{"formula": "cubic perovskite caesium lead fluoride", "case": "(001) in-plane biaxial strain of +1.5%, no out-of-plane cell relaxation", "xc": "PBE", "remark": "doubtful", "lowest optical phonon at the zone centre (negative if imaginary) [cm⁻¹]": -27.57}